HSEsol run on triclinic La11Au12AlBi16 (#1) finished: ρ = 11.25 g cm⁻³, formation energy with respect to competing phases = 44 meV/atom